First-principles data

BaCaSn2O6 (space group Amm2), on the lattice of BaCaTi2O6 / DFT-r2SCAN / average nearest-neighbor distance: 2.094 angstrom / average Sn-site bond length (6 nearest neighbors): 1.973 angstrom
ordered HfGe$_{0.5}$Si$_{0.5}$O$_{4}$ (space group No. 82), +1.6% (001) biaxial strain, out-of-plane dimension fixed / DFT-PBEsol / average nearest-neighbor distance: 1.804 angstrom / shortest Ge–neighbor distance in the first coordination shell: 1.789 angstrom / largest Ge–ligand distance in the first coordination shell: 1.789 angstrom
V2CN (space group P-3m1), +2% uniaxial strain along [0001], other dimensions held / DFT-PBEsol / average nearest-neighbor distance: 2.083 angstrom / shortest V–neighbor distance in the first coordination shell: 2.075 angstrom / largest V–ligand distance in the first coordination shell: 2.095 angstrom
Ag$_{2}$PdSn (space group No. 129), at the lattice parameters of Ag$_{2}$NiSn / DFT-PBEsol / average nearest-neighbor distance: 2.737 angstrom / average Pd-site bond length (12 nearest neighbors): 2.816 angstrom
Ta$_{3}$Ge$_{2}$Si$_{4}$ (space group No. 5), +2% axial strain along [100] at fixed cross-section / DFT-PBE / average nearest-neighbor distance: 2.607 angstrom / shortest Ta–neighbor distance in the first coordination shell: 2.629 angstrom / largest Ta–ligand distance in the first coordination shell: 3.308 angstrom
Y$_{2}$O$_{3}$ (space group No. 60), at the lattice parameters of In$_{2}$O$_{3}$ / DFT-PBEsol / average nearest-neighbor distance: 2.150 angstrom / average Y-site bond length (6 nearest neighbors): 2.202 angstrom
ZnNi$_{2}$O$_{4}$ (space group No. 74), at the lattice parameters of ZnV$_{2}$O$_{4}$ / DFT-PBEsol / average nearest-neighbor distance: 1.962 angstrom / average Ni-site bond length (6 nearest neighbors): 1.966 angstrom
ordered Hf$_{0.5}$Ti$_{0.5}$N (space group No. 187), +1.5% shear, axes [11-20] and [1-100] / DFT-r2SCAN / average nearest-neighbor distance: 2.172 angstrom / shortest Ti–neighbor distance in the first coordination shell: 2.158 angstrom / largest Ti–ligand distance in the first coordination shell: 2.186 angstrom
B2 RbCl, +3.6% axial strain along [110] at fixed cross-section / DFT-PBEsol / average nearest-neighbor distance: 3.367 angstrom / shortest Cl–neighbor distance in the first coordination shell: 3.367 angstrom / largest Cl–ligand distance in the first coordination shell: 3.448 angstrom
ordered ZnS$_{0.8}$Te$_{0.2}$ (space group No. 119), -4.5% (001) biaxial strain, out-of-plane dimension fixed / DFT (LDA) / average nearest-neighbor distance: 2.266 angstrom / shortest Zn–neighbor distance in the first coordination shell: 2.242 angstrom / largest Zn–ligand distance in the first coordination shell: 2.475 angstrom
MoReS$_{4}$, 2D slab, +2% equibiaxial in-plane strain / DFT (LDA) / average nearest-neighbor distance: 2.368 angstrom / thickness between the outermost atoms: 3.206 angstrom / shortest Mo–neighbor distance in the first coordination shell: 2.378 angstrom / largest Mo–ligand distance in the first coordination shell: 2.436 angstrom
CsP$_{4}$F$_{13}$ (space group No. 82), -2.25% axial strain along [001] at fixed cross-section / DFT-PBE / average nearest-neighbor distance: 1.755 angstrom / shortest P–neighbor distance in the first coordination shell: 1.610 angstrom / largest P–ligand distance in the first coordination shell: 1.647 angstrom
MgPb$_{2}$O$_{3}$, 2D slab, at the lattice parameters of MgSn$_{2}$O$_{3}$ / DFT (LDA) / average nearest-neighbor distance: 2.052 angstrom / thickness between the outermost atoms: 2.787 angstrom / average Pb-site bond length (4 nearest neighbors): 2.278 angstrom
ordered Ta$_{0.5}$Nb$_{0.5}$C (space group No. 44), at the lattice parameters of TaNbN$_{2}$ / DFT-PBE / average nearest-neighbor distance: 2.235 angstrom / average C-site bond length (6 nearest neighbors): 2.236 angstrom
H4SnN2F2 (space group C2/m), +1.5% shear strain between [001] and [010] / r2SCAN+D3(BJ) / average nearest-neighbor distance: 1.310 angstrom / shortest Sn–neighbor distance in the first coordination shell: 2.021 angstrom / largest Sn–ligand distance in the first coordination shell: 2.151 angstrom
WSeTe (space group P-6m2), on the lattice of ReSeTe / PBE+D3(BJ) / average nearest-neighbor distance: 2.628 angstrom / average W-site bond length (6 nearest neighbors): 2.628 angstrom
AuPO$_{2}$ (space group No. 166), at the lattice parameters of AuAsO$_{2}$ / DFT-PBEsol / average nearest-neighbor distance: 2.100 angstrom / average P-site bond length (6 nearest neighbors): 2.138 angstrom
Al$_{2}$Ru (space group No. 225), at the lattice parameters of Al$_{2}$Cu / DFT (LDA) / average nearest-neighbor distance: 2.453 angstrom / average Ru-site bond length (8 nearest neighbors): 2.453 angstrom
FePt$_{3}$ (space group No. 123), +1.6% axial strain along [001] at fixed cross-section / DFT-PBEsol / average nearest-neighbor distance: 2.734 angstrom / shortest Pt–neighbor distance in the first coordination shell: 2.734 angstrom / largest Pt–ligand distance in the first coordination shell: 2.741 angstrom
CeOTe (space group No. 156), +1.6% (11-20) biaxial strain, out-of-plane dimension fixed / DFT-PBE / average nearest-neighbor distance: 2.661 angstrom / shortest O–neighbor distance in the first coordination shell: 2.288 angstrom / largest O–ligand distance in the first coordination shell: 2.422 angstrom
CdSnO$_{3}$ (space group No. 12), +2% (010) biaxial strain, out-of-plane dimension fixed / DFT-PBEsol / average nearest-neighbor distance: 2.068 angstrom / shortest Sn–neighbor distance in the first coordination shell: 1.984 angstrom / largest Sn–ligand distance in the first coordination shell: 2.230 angstrom
Mg$_{5}$ZnO$_{6}$ (space group No. 10), +1.5% shear, axes [001] and [100] / DFT-PBE / average nearest-neighbor distance: 2.119 angstrom / shortest Mg–neighbor distance in the first coordination shell: 2.106 angstrom / largest Mg–ligand distance in the first coordination shell: 2.152 angstrom
ordered YSc$_{0.5}$In$_{0.5}$N$_{2}$ (space group No. 160), +0.75% shear, axes [1-100] and [0001] / DFT-PBEsol / average nearest-neighbor distance: 2.330 angstrom / shortest Sc–neighbor distance in the first coordination shell: 2.261 angstrom / largest Sc–ligand distance in the first coordination shell: 2.337 angstrom
Ba$_{2}$LuSbO$_{6}$ (space group No. 225) / DFT-PBEsol / average nearest-neighbor distance: 2.206 angstrom / lattice constant a: 8.326 angstrom / average Lu-site bond length (6 nearest neighbors): 2.162 angstrom